Simulation summary

Formula; Space group; Case; Functional; Remark; Result
hexagonal gallium nitride; -; germanium at the nitrogen position (GeN), charge 0, spin 1/2, about C1 symmetry, nucleus: N with 4 Ga at 1.93 to 1.97 Å, 3.27 Å from the atom with the most spin; r2SCAN on HSE06 geometries; -; "quadrupolar coupling constant CQ for nitrogen-14 0.38 MHz; integrated spin magnetization in the atom's Voronoi volume 0.073 electrons"
aqueous cleavage of the Ti-N bond of Ti(OOH)(OH)2-NHTi(OH)3 (a cluster model of titanium nitride in peroxide) by HCl; -; extra explicit H2O: 3, etchant: 1 mol/L, preassociated, pathway: metal binds incoming ligand first; ωB97M-V/C-PCM//B3LYP-D4; "this method missed its lab check; the change with temperature is unreliable; the metal has fewer neighbors than in many solids, so may react far more easily than its film; the metal may hold too few waters; ωB97M-V's barriers on metals are below measured ones; forms with a further bridge, which can be much lower, were left out"; decadic logarithm of the Eyring–Polanyi rate per bond in s⁻¹ at 80 °C with the pre-formed etchant complex at 1 mol dm⁻³ 6.4
a 5-layer stack of WSe2 in AbA BcB AbA BcB AbA stacking; -; sites lettered from the bottom, anions in capitals; rev-vdW-DF2 with spin-orbit coupling; not checked against measurements; "EC − E_vac,top at 0.56 of the Γ→K path -4.093 eV; proportion of the conduction-band-edge state localised in layer 1 from the bottom 10 %; proportion of the conduction-band-edge state localised in layer 2 from the bottom 21 %; proportion of the conduction-band-edge state localised in layer 3 from the bottom 37 %; proportion of the conduction-band-edge state localised in layer 4 from the bottom 21 %; proportion of the conduction-band-edge state localised in layer 5 from the bottom 10 %"
C substituting for Si close to the interface between SiO2 and 4H-SiC(1-100); -; in 4H-SiC, 2.8 Å from interface 1, site coordinated by 4 C; TASK; "one site in one model; not converged with the cell's size; the same calculation in HSE06 missed its lab check"; U_eff (q = -1) -0.09 eV
a-InGaZnO (In:Ga:Zn = 2:1:2); -; "Ga atom (bonded to 4 O; 3.77 Å from the defect) at an O vacancy holding one H (charge -1; as H on metal; the missing O was bonded to 1 In, 1 Ga and 1 Zn; nearest metals Ga at 1.8 Å, Zn at 2.0 Å, In at 2.5 Å, Zn at 3.0 Å and Zn at 3.3 Å)"; HSE06 on r2SCAN geometries; "such values missed their lab check; a learned potential made the glass; it may ionize in a larger cell; metals trap two of the electrons, and in HSE06 such forms are almost never as stable as charge +1; includes a lasting rearrangement of the glass"; ⁷¹Ga quadrupolar coupling constant C_Q -22.8 MHz
OH-terminated m-HfO2(-111) (terminal OH: 2.3 nm⁻², bridging OH: 2.3 nm⁻²); -; "surface O atom (bonded to 3 Hf, and to Hf of the adsorbate; 1.4 Å below the adsorbate-free surface's top heavy atom) beside the adsorbed product of the step O-H* + HfBr4 → O-HfBr3* + HBr, adsorbate coverage of 0.76 per nm²"; PBEsol ΔSCF on r2SCAN+rVV10 geometries; "its lab check passed, but had no case like this; the product may have lower forms"; "O 1s BE (vs. E_vac of the adsorbate-free surface, one-point calibration to experiment) 535.29 eV; O 1s chemical shift referenced to the substrate's own O 1s line -0.06 eV"
GaF3(01-12) at its fivefold site; -; reaction Ga* + 3 F* + 3 Si(CH3)3(OCH3)(g) → Ga vacancy + Ga(OCH3)3(g) + 3 SiF(CH3)3(g) at a top Ga atom (originally bonded to 5 F), periodic surface cell, 2.01 nm² in area; ωB97M-V//r2SCAN+rVV10; r2SCAN+rVV10 missed its lab check on which materials etch; energy of the overall reaction per atom removed 3.79 eV
rearranged NH2/NH-functionalized a-Si3N4 surface; -; one impact of a neutral 35 eV Ar atom, incident along the normal, aimed at a point 0.1 Å from the middle of the widest gap between the top atoms, on a line that passes 1.87 Å from H 2.1 Å below the top and 0.54 Å from N 3.1 Å below the top, slab at 0 K, depths below the host's highest atom, negative above it; r2SCAN molecular dynamics; "the total energy wasn't well conserved; one trajectory, not a mean; a learned potential made the glass"; "kinetic energy of the target slab 42.4 fs into the simulation 13.72 eV; kinetic energy of the target slab 96.5 fs into the simulation 10.93 eV; kinetic energy of the target slab 208.5 fs into the simulation 8.06 eV; kinetic energy of the target slab 254.4 fs into the simulation 7.92 eV; kinetic energy of the target slab 313.1 fs into the simulation 6.82 eV"
ordered Hf0.5Zr0.5O2; Pc, no. 7; nitrogen interstitial (N_{i}), atomically ordered alloy, global-minimum geometry for each charge state q; DD-r2SCAN; "the same atoms are lower as another defect; not checked against measurements"; "relaxation volume in charge state -3 with the Fermi level at the valence band maximum 11.9 Å^3; relaxation volume (charge state -3, electron reservoir at the CBM) 5.5 Å^3; ∂E^f/∂ε_biax, (001) plane, tensile ε > 0, q = -3, EF = VBM -87 meV/%; strain derivative of the defect formation energy under uniaxial tension along [100], charge state -3, Fermi level at the VBM 30 meV/%"
N on O's site in amorphous In-Ga oxide (In:Ga = 1:5); -; at an O site originally bonded to Ga at 1.87 Å, Ga at 1.94 Å, In at 2.16 Å; HISS; "a learned potential made the glass; not checked against measurements, and a related check on crystals missed; one site in one model"; "energy of reaction of ½N2 with the oxygen vacancy of charge 0 to give a filled site of charge -1 (Fermi level at the bottom of the conduction band, negative if energetically favourable) -1.60 eV; energy of reaction of ½N2 with the oxygen vacancy of charge +2 to give a filled site of charge -1 (Fermi level at the bottom of the conduction band, negative if energetically favourable) -3.25 eV"
W (tungsten); Im-3m, no. 229; freestanding 1.19 nm thick membrane with (111) surface orientation, made, 13 monolayers; r2SCAN; -; DOS at EF 0.550 states/(eV atom)
MgI⁺ formation from gas-phase MgClI (e⁻ + MgClI → MgI⁺ + Cl + 2e⁻); -; -; B2GP-PLYP-D3(BJ)//ωB97X-D3(BJ); not checked against measurements; thermodynamic threshold energy at 0 K 12.05 eV
freestanding (111)-oriented ZrO2 thin film 5 cation layers thick, cut from the ferroelectric orthorhombic Pca2_1 phase; -; biaxially strained by -3%, bare surfaces, polar axis [001], surface polarity assigned as cut; one-shot HSE06 on r2SCAN+rVV10 orbitals and geometries; "not checked against measurements; the film left that phase as it relaxed, and what it became depends on the search; the k-mesh can miss a band edge"; "surface ionization energy at the positive end of the polarization 8.18 eV; E_vac − E_VBM at the negative polar surface 8.18 eV; EA (positive polar face) 2.60 eV; electron affinity of the negative polar surface 2.60 eV; calculated energy gap (counting any surface states) 5.58 eV"
the gas-phase dissociative ionization e⁻ + GeMe2(SiH3) → GeMe2⁺ + SiH3 + 2 e⁻; -; -; r2SCAN-D4//ωB97X-D3(BJ); not checked against measurements; thermodynamic threshold energy at 0 K 9.72 eV
gas-phase dissociation ZnMe(CF3) → Zn(CF3) + CH3; -; -; ωB97M-V//ωB97X-D3(BJ); not checked against measurements; bond dissociation energy D_0 3.19 eV
gas-phase reaction SEt2 → SHEt + C2H4; -; -; transition-state theory on ωB97M-V//PBE0-D3(BJ); not checked against measurements; "log10 of the HPL rate constant k∞ in s⁻¹ at 200 °C -18.0; log10 of the HPL rate constant k∞ in s⁻¹ at 300 °C -12.4; log10 of the HPL rate constant k∞ in s⁻¹ at 400 °C -8.4"